formula  case  theory  remark  result
the gas-phase protolysis WO2Cl2 + CH3CH2OH → WO2(CH3CH2O)Cl + HCl  -  transition-state theory with Eckart tunneling on PBE0-D3(BJ)//ωB97X-D3(BJ)  the same calculation in ωB97M-V missed its lab check on rates  log10 rate constant (cm3 molecule-1 s-1, 100 °C, high-P limit) -16.6; log10 rate constant (cm3 molecule-1 s-1, 200 °C, high-P limit) -16.3; log10 rate constant (cm3 molecule-1 s-1, 300 °C, high-P limit) -16.1; log10 rate constant (cm3 molecule-1 s-1, 400 °C, high-P limit) -15.9
gas-phase ligand exchange Rh(EtCp)(CO)2 + AlCl3 → RhCl(CO)2 + Al(EtCp)Cl2  -  transition-state theory with Eckart tunneling on ωB97M-V//ωB97X-D3(BJ)  not checked against measurements; in ωB97M-V at 300 °C it's limited by the products' separation, so only an upper bound  log10 rate constant (cm3 molecule-1 s-1, 100 °C, high-P limit) -29.0; log10 rate constant (cm3 molecule-1 s-1, 200 °C, high-P limit) -24.7; log10 rate constant (cm3 molecule-1 s-1, 300 °C, high-P limit) -21.8; log10 rate constant (cm3 molecule-1 s-1, 400 °C, high-P limit) -19.8
NbCl4F + HF → NbCl3F2 + HCl (gas-phase protonolysis)  -  transition-state theory with Eckart tunneling on r2SCAN-D4//ωB97X-D3(BJ)  the same calculation in ωB97M-V missed its lab check on rates  log10 rate constant (cm3 molecule-1 s-1, 100 °C, high-P limit) -11.6; log10 rate constant (cm3 molecule-1 s-1, 200 °C, high-P limit) -11.8; log10 rate constant (cm3 molecule-1 s-1, 300 °C, high-P limit) -11.9; log10 rate constant (cm3 molecule-1 s-1, 400 °C, high-P limit) -12.0
the gas-phase oxygen transfer Rh(hfac)(CO)2 + N2O → RhO(hfac)(CO)2 + N2  hfac: hexafluoroacetylacetonate  transition-state theory with Eckart tunneling on PBE0-D3(BJ)//ωB97X-D3(BJ)  the same calculation in ωB97M-V missed its lab check on rates; needs a change of spin, so may be far slower; a path in another spin may be far faster; a far lower saddle may exist  log10 of the triplet-channel high-pressure limiting rate coefficient in cm³ molecule⁻¹ s⁻¹ at 100 °C -45.7; log10 of the triplet-channel high-pressure limiting rate coefficient in cm³ molecule⁻¹ s⁻¹ at 200 °C -38.7; log10 of the triplet-channel high-pressure limiting rate coefficient in cm³ molecule⁻¹ s⁻¹ at 300 °C -34.2; log10 of the triplet-channel high-pressure limiting rate coefficient in cm³ molecule⁻¹ s⁻¹ at 400 °C -30.9
insertion reaction VOCl3 + SiCl2 → VO(SiCl3)Cl2 in the gas phase  -  transition-state theory with Eckart tunneling on PBE0-D3(BJ)//ωB97X-D3(BJ)  the same calculation in ωB97M-V missed its lab check on rates; part of the path wasn't followed, so the barrier may be higher; overstated, as the saddle lies below the reactants; may be far slower at low pressure  log10 rate constant (cm3 molecule-1 s-1, 100 °C, high-P limit) -13.7; log10 rate constant (cm3 molecule-1 s-1, 200 °C, high-P limit) -13.9; log10 rate constant (cm3 molecule-1 s-1, 300 °C, high-P limit) -14.0; log10 rate constant (cm3 molecule-1 s-1, 400 °C, high-P limit) -14.1
SiH(N(CH3)2)3(g) + Zn(C2H5)2(g) → Si(CH2CH3)(N(CH3)2)3(g) + ZnH(C2H5)(g)  -  transition-state theory with Eckart tunneling on r2SCAN-D4//ωB97X-D3(BJ)  not checked against measurements  log10 rate constant (cm3 molecule-1 s-1, 100 °C, high-P limit) -30.4; log10 rate constant (cm3 molecule-1 s-1, 200 °C, high-P limit) -27.6; log10 rate constant (cm3 molecule-1 s-1, 300 °C, high-P limit) -25.7; log10 rate constant (cm3 molecule-1 s-1, 400 °C, high-P limit) -24.4
gas-phase ligand exchange Rh(C2H4)2(acac) + SiH3N(CH3)2 → Rh(N(CH3)2)(C2H4)2 + SiH3OC(CH3)(CHC(CH3)(O))  acac: acetylacetonate  transition-state theory with Eckart tunneling on ωB97M-V//ωB97X-D3(BJ)  not checked against measurements; in ωB97M-V at 300 °C it's limited by the products' separation, so only an upper bound  log10 rate constant (cm3 molecule-1 s-1, 100 °C, high-P limit) -30.9; log10 rate constant (cm3 molecule-1 s-1, 200 °C, high-P limit) -26.1; log10 rate constant (cm3 molecule-1 s-1, 300 °C, high-P limit) -23.1; log10 rate constant (cm3 molecule-1 s-1, 400 °C, high-P limit) -21.5
RhCl3 + CH3CH2I → Rh(C2H5)Cl3I (gas phase, oxidative addition)  -  transition-state theory with Eckart tunneling on ωB97M-V//ωB97X-D3(BJ)  this method missed its lab check on rates; a ground state's spin is unsure; needs a change of spin, so may be far slower; another path, which needs no crossing of spins, may set the rate; may be far slower at low pressure; backside and radical paths weren't searched  log10 of the triplet-channel high-pressure limiting rate coefficient in cm³ molecule⁻¹ s⁻¹ at 100 °C -20.4; log10 of the triplet-channel high-pressure limiting rate coefficient in cm³ molecule⁻¹ s⁻¹ at 200 °C -19.1; log10 of the triplet-channel high-pressure limiting rate coefficient in cm³ molecule⁻¹ s⁻¹ at 300 °C -18.2; log10 of the triplet-channel high-pressure limiting rate coefficient in cm³ molecule⁻¹ s⁻¹ at 400 °C -17.5
the gas-phase abstraction Ga(C2H5)3 + O → Ga(CH3CH)(C2H5)2 + OH  -  transition-state theory with Eckart tunneling on PW6B95-D3(BJ)//ωB97X-D3(BJ)  in ωB97M-V at 300 °C it's limited by collisions, so only an upper bound; overstated, as the saddle lies below the reactants; the pair may be trapped as a complex  log10 rate constant (cm3 molecule-1 s-1, 100 °C, high-P limit) -9.2; log10 rate constant (cm3 molecule-1 s-1, 200 °C, high-P limit) -9.2; log10 rate constant (cm3 molecule-1 s-1, 300 °C, high-P limit) -9.1; log10 rate constant (cm3 molecule-1 s-1, 400 °C, high-P limit) -9.1
gas-phase protolysis MgCp2 + CH3OH → Mg(CH3O)Cp + CpH  -  transition-state theory with Eckart tunneling on PBE0-D3(BJ)//ωB97X-D3(BJ)  the same calculation in ωB97M-V missed its lab check on rates  log10 rate constant (cm3 molecule-1 s-1, 100 °C, high-P limit) -15.5; log10 rate constant (cm3 molecule-1 s-1, 200 °C, high-P limit) -15.0; log10 rate constant (cm3 molecule-1 s-1, 300 °C, high-P limit) -14.8; log10 rate constant (cm3 molecule-1 s-1, 400 °C, high-P limit) -14.5
gas-phase abstraction WH2Cp2 + O → WHCp2 + OH  -  transition-state theory with Eckart tunneling on ωB97M-V//ωB97X-D3(BJ)  not checked against measurements; in ωB97M-V at 300 °C it's limited by collisions, so only an upper bound; the pair may lose H2 instead; overstated, as the saddle lies below the reactants; the pair may be trapped as a complex; strong spin-orbit coupling is left out  log10 rate constant (cm3 molecule-1 s-1, 100 °C, high-P limit) -9.2; log10 rate constant (cm3 molecule-1 s-1, 200 °C, high-P limit) -9.2; log10 rate constant (cm3 molecule-1 s-1, 300 °C, high-P limit) -9.2; log10 rate constant (cm3 molecule-1 s-1, 400 °C, high-P limit) -9.1
Hf(CH3O)(NH2)3 + NH3 → Hf(NH2)4 + CH3OH (gas-phase protonolysis)  -  transition-state theory with Eckart tunneling on PW6B95-D3(BJ)//ωB97X-D3(BJ)  the same calculation in ωB97M-V missed its lab check on rates  log10 rate constant (cm3 molecule-1 s-1, 100 °C, high-P limit) -20.6; log10 rate constant (cm3 molecule-1 s-1, 200 °C, high-P limit) -19.0; log10 rate constant (cm3 molecule-1 s-1, 300 °C, high-P limit) -18.0; log10 rate constant (cm3 molecule-1 s-1, 400 °C, high-P limit) -17.2
gas-phase protolysis YCp3 + HI → YCp2I + CpH  -  transition-state theory with Eckart tunneling on PW6B95-D3(BJ)//ωB97X-D3(BJ)  the same calculation in ωB97M-V missed its lab check on rates  log10 rate constant (cm3 molecule-1 s-1, 100 °C, high-P limit) -12.2; log10 rate constant (cm3 molecule-1 s-1, 200 °C, high-P limit) -12.4; log10 rate constant (cm3 molecule-1 s-1, 300 °C, high-P limit) -12.6; log10 rate constant (cm3 molecule-1 s-1, 400 °C, high-P limit) -12.6
the gas-phase abstraction Ta(CH3)3Cl2 + H → Ta(CH2)(CH3)2Cl2 + H2  -  transition-state theory with Eckart tunneling on r2SCAN-D4//ωB97X-D3(BJ)  not checked against measurements  log10 rate constant (cm3 molecule-1 s-1, 100 °C, high-P limit) -10.2; log10 rate constant (cm3 molecule-1 s-1, 200 °C, high-P limit) -10.2; log10 rate constant (cm3 molecule-1 s-1, 300 °C, high-P limit) -10.1; log10 rate constant (cm3 molecule-1 s-1, 400 °C, high-P limit) -10.0
the gas-phase ligand exchange Al(CH3CH(CH3)O)(CH3)2 + GeH4 → AlH(CH3CH(CH3)O)(CH3) + GeH3CH3  -  transition-state theory with Eckart tunneling on ωB97M-V//ωB97X-D3(BJ)  not checked against measurements  log10 rate constant (cm3 molecule-1 s-1, 100 °C, high-P limit) -33.8; log10 rate constant (cm3 molecule-1 s-1, 200 °C, high-P limit) -29.8; log10 rate constant (cm3 molecule-1 s-1, 300 °C, high-P limit) -27.1; log10 rate constant (cm3 molecule-1 s-1, 400 °C, high-P limit) -25.2
vapor-phase conversion of WBr5 to W(N(CH3)2)Br4 by ligand exchange with SiH3N(CH3)2 (byproduct SiH3Br)  -  transition-state theory with Eckart tunneling on PBE0-D3(BJ)//ωB97X-D3(BJ) (ωB97X-V for some structures)  not checked against measurements; overstated, as the saddle lies below the reactants; strong spin-orbit coupling is left out  log10 rate constant (cm3 molecule-1 s-1, 100 °C, high-P limit) -18.1; log10 rate constant (cm3 molecule-1 s-1, 200 °C, high-P limit) -17.8; log10 rate constant (cm3 molecule-1 s-1, 300 °C, high-P limit) -17.6; log10 rate constant (cm3 molecule-1 s-1, 400 °C, high-P limit) -17.4
gas-phase ligand-exchange reaction RuOF4 + Al(C2H5)3 → RuO(C2H5)F3 + Al(C2H5)2F  -  transition-state theory with Eckart tunneling on r2SCAN-D4//ωB97X-D3(BJ) (ωB97X-V for some structures)  not checked against measurements; overstated, as the saddle lies below the reactants  log10 rate constant (cm3 molecule-1 s-1, 100 °C, high-P limit) -9.6; log10 rate constant (cm3 molecule-1 s-1, 200 °C, high-P limit) -9.5; log10 rate constant (cm3 molecule-1 s-1, 300 °C, high-P limit) -9.5; log10 rate constant (cm3 molecule-1 s-1, 400 °C, high-P limit) -9.7
gas-phase ligand exchange Co(Me-amd)2 + Al(CH3)3 → Co(Me-amd)(CH3) + Al(Me-amd)(CH3)2  Me-amd: N,N'-dimethylacetamidinate  transition-state theory with Eckart tunneling on PW6B95-D3(BJ)//ωB97X-D3(BJ)  not checked against measurements; in ωB97M-V at 300 °C it's limited by collisions, so only an upper bound; overstated, as the saddle lies below the reactants  log10 rate constant (cm3 molecule-1 s-1, 100 °C, high-P limit) -9.5; log10 rate constant (cm3 molecule-1 s-1, 200 °C, high-P limit) -9.5; log10 rate constant (cm3 molecule-1 s-1, 300 °C, high-P limit) -9.6; log10 rate constant (cm3 molecule-1 s-1, 400 °C, high-P limit) -10.2
gas-phase conversion of SiBr4 to SiBr3SiCl3 via silylation by SiHCl3 with release of HBr  -  transition-state theory with Eckart tunneling on r2SCAN-D4//ωB97X-D3(BJ)  not checked against measurements  log10 rate constant (cm3 molecule-1 s-1, 100 °C, high-P limit) -50.2; log10 rate constant (cm3 molecule-1 s-1, 200 °C, high-P limit) -42.7; log10 rate constant (cm3 molecule-1 s-1, 300 °C, high-P limit) -37.8; log10 rate constant (cm3 molecule-1 s-1, 400 °C, high-P limit) -34.3
homogeneous gas reaction Zn(C2H5)2 + NH2 → Zn(CH3CH)(C2H5) + NH3 (abstraction route)  -  transition-state theory with Eckart tunneling on CCSD(T)//ωB97X-D3(BJ)  this method's rates of abstraction were about tenfold off measurements; its basis overbinds saddles with such heavy atoms, so the barrier is probably too low  log10 rate constant (cm3 molecule-1 s-1, 100 °C, high-P limit) -15.5; log10 rate constant (cm3 molecule-1 s-1, 200 °C, high-P limit) -15.0; log10 rate constant (cm3 molecule-1 s-1, 300 °C, high-P limit) -14.6; log10 rate constant (cm3 molecule-1 s-1, 400 °C, high-P limit) -14.2
the gas-phase ligand exchange Ti(CH3)Cl3 + SiH3N(CH3)2 → Ti(N(CH3)2)(CH3)Cl2 + SiH3Cl  -  transition-state theory with Eckart tunneling on PW6B95-D3(BJ)//ωB97X-D3(BJ)  not checked against measurements  log10 rate constant (cm3 molecule-1 s-1, 100 °C, high-P limit) -20.6; log10 rate constant (cm3 molecule-1 s-1, 200 °C, high-P limit) -19.6; log10 rate constant (cm3 molecule-1 s-1, 300 °C, high-P limit) -19.0; log10 rate constant (cm3 molecule-1 s-1, 400 °C, high-P limit) -18.5
protolysis reaction Ga(C2H5)3(g) + CH3C(O)OH(g) → Ga(CH3C(O)O)(C2H5)2(g) + C2H6(g)  -  transition-state theory with Eckart tunneling on PBE0-D3(BJ)//ωB97X-D3(BJ)  the same calculation in ωB97M-V missed its lab check on rates; overstated, as the saddle lies below the reactants  log10 rate constant (cm3 molecule-1 s-1, 100 °C, high-P limit) -10.1; log10 rate constant (cm3 molecule-1 s-1, 200 °C, high-P limit) -11.2; log10 rate constant (cm3 molecule-1 s-1, 300 °C, high-P limit) -11.9; log10 rate constant (cm3 molecule-1 s-1, 400 °C, high-P limit) -12.4
the gas-phase ligand exchange SiF4 + GeH4 → SiHF3 + GeH3F  -  transition-state theory with Eckart tunneling on r2SCAN-D4//ωB97X-D3(BJ)  not checked against measurements  log10 rate constant (cm3 molecule-1 s-1, 100 °C, high-P limit) -38.6; log10 rate constant (cm3 molecule-1 s-1, 200 °C, high-P limit) -33.0; log10 rate constant (cm3 molecule-1 s-1, 300 °C, high-P limit) -29.3; log10 rate constant (cm3 molecule-1 s-1, 400 °C, high-P limit) -26.7
gas-phase reaction Ru(cyclo[CHCHCHCHN])(EtCp) + C6H5OH → Ru(OC6H5)(cyclo[CHCHCHCHN]) + EtCpH  second reactant: a molecular model of a phenolic hydroxyl; surface modeled: an oxidised carbon mask, or a resist; EtCpH: 1-ethylcyclopentadiene  transition-state theory with Eckart tunneling on ωB97M-V//ωB97X-D3(BJ)  not checked against measurements; part of the path wasn't followed, so the barrier may be higher  log10 rate constant (cm3 molecule-1 s-1, 100 °C, high-P limit) -42.2; log10 rate constant (cm3 molecule-1 s-1, 200 °C, high-P limit) -36.6; log10 rate constant (cm3 molecule-1 s-1, 300 °C, high-P limit) -33.0; log10 rate constant (cm3 molecule-1 s-1, 400 °C, high-P limit) -30.4